Simulation summary

r2SCAN+rVV10 gives AlSr$_{2}$SbSe$_{5}$ in #36 an electric field gradient V$_{zz}$ at Al of -1.07 ×10²¹ V/m², an electric field gradient asymmetry η at the aluminum nucleus of 0.45, an unsigned quadrupole coupling constant (QCC) of Al of 3.81 MHz, a highest ν$_{NQR}$(Al) of 1.10 MHz, an electric field gradient V$_{zz}$ at Sb of -11.3 ×10²¹ V/m² and an electric field gradient asymmetry η at the antimony nucleus of 0.07.
DFT (r2SCAN) gives Sc3Ga2 in I4/mcm a ΔE$_{f}$ of -0.64 eV per atom.
DFT (r2SCAN) predicts that InS in #166 has an electron effective mass for density of states calculations of 0.52 m₀, an effective density of states for electrons at T = 300 K of 9.4e+18 cm⁻³, an energy separation to the next conduction band of 1.53 eV, a m$_{h}$* of 0.32 m₀, a m$_{h}$* (DOS) of 1.2 m₀ and an effective density of states in the valence band at 300 K of 3.4e+19 cm⁻³.
r2SCAN+rVV10 predicts that BiPdBa in #194 (remark: metallic, and in good metals electrons carry most of the heat) has a B/G of 2.88, a speed of sound (longitudinal) of 3.06 km s⁻¹, a shear wave velocity of 1.49 km s⁻¹, a Debye velocity of 1.67 km s⁻¹, a Debye temperature θ$_{D}$ of 158 K and a lower limit of lattice thermal conductivity of 0.34 W m-1 K-1.
DFT (r2SCAN) gives Zn$_{3}$Ag$_{2}$ in #139 a stiffness coefficient c$_{11}$ of 139 GPa, a stiffness coefficient c$_{12}$ of 76.0 GPa, a stiffness coefficient c$_{13}$ of 103 GPa, a stiffness coefficient c$_{33}$ of 103 GPa, a stiffness coefficient c$_{44}$ of 63.3 GPa and a stiffness coefficient c$_{66}$ of 45.4 GPa.
r2SCAN shifted to the HSE06 gap predicts that TeSe2O6 in P21/c has a n at 589 nm along the indicatrix axis 8° from the crystallographic c axis of 2.15, a n$_{b}$(589 nm) of 2.35 and a refractive index at 589 nm for light polarized almost perpendicular to the bc plane of 2.36.
r2SCAN shifted to the HSE06 gap gives WHf$_{3}$Ca$_{3}$N$_{8}$ in #166 an ordinary-ray index of refraction at a wavelength of 589 nm of 3.37 and an index of refraction along c at a wavelength of 589 nm of 2.92.
DFT (r2SCAN) gives PdCoTi$_{4}$ in #123 a m(Co) of 1.26 Bohr magnetons.
r2SCAN+rVV10 predicts that Ba$_{4}$P in #8 has a ΔE$_{f}$ of -0.60 eV per atom.
DFT (r2SCAN) predicts that MnPdCu2 in P4/mmm has a ΔE$_{f}$ of -0.21 eV per atom.
DFT (r2SCAN) predicts that Al$_{2}$AuIr$_{2}$NiTi$_{2}$ in #115 has a colour parameter L* of 77, a CIE a* of 2, a b* (CIELAB color) of 1 and a CIE 1976 a,b chroma of 2.
DFT (r2SCAN) gives Fe$_{5}$Sc$_{2}$SiB$_{2}$ in #55 a ΔE$_{f}$ of -0.27 eV per atom.
DFT (r2SCAN) gives InCuRhNi in #216 a D(E$_{F}$) of 0.24 per eV per atom.
DFT (r2SCAN) gives Ag$_{3}$Cl$_{2}$F$_{3}$ in #8 a volume of 19.9 Å^3/atom.
DFT (r2SCAN) predicts that Ta2Ru5As in Pbam has a ΔE$_{f}$ of -0.41 eV per atom.
hybrid DFT (HSE06) gives Cs$_{4}$H$_{5}$Se$_{3}$O$_{16}$As in #4 a calculated E$_{g}$^dir of 5.85 eV and a calculated band gap including spin-orbit coupling of 5.85 eV.
DFT (r2SCAN) gives NpScZnO$_{6}$ in #163 a ΔE$_{f}$ of -2.67 eV per atom.
hybrid DFT (HSE06) predicts that WNiLaNaO$_{6}$ in #11 has a calculated E$_{g}$^dir of 4.51 eV and a calculated band gap including spin-orbit coupling of 4.40 eV.
DFT (r2SCAN) gives YIr2GaB in Cmcm a D(E$_{F}$) of 0.39 per eV per atom.
DFT (r2SCAN) predicts that CaFeNiP2 in I-4m2 has a D(E$_{F}$) of 0.36 per eV per atom.
r2SCAN+rVV10 predicts that Au$_{3}$La$_{2}$As$_{3}$ in #193 has a colour parameter L* of 76, a CIE a* of 0.00, a b* (CIELAB color) of 7 and a CIE 1976 a,b chroma of 7.
r2SCAN+rVV10 gives orthorhombic RbSO2Br in Pmmn a volume of 23.5 Å^3/atom.
DFT (r2SCAN) predicts that Tl$_{3}$Eu in #221 has an imaginary part of the dielectric constant due to interband transitions at 3 eV of 5.3 and an imaginary part of the dielectric constant due to interband transitions at 5 eV of 4.5.
DFT (r2SCAN) predicts that Au$_{4}$Pd$_{8}$La in #139 has a lanthanum 5d occupation number per atom of 1.8, a La 5d-band center vs. E$_{F}$ (occupied states) of -2.83 eV, a lanthanum 4f occupation number per atom of 0.2, a La 4f-band center vs. E$_{F}$ (occupied states) of -1.88 eV, a palladium 4d occupation number per atom of 9.4 and a Pd 4d-band center vs. E$_{F}$ (occupied states) of -1.94 eV.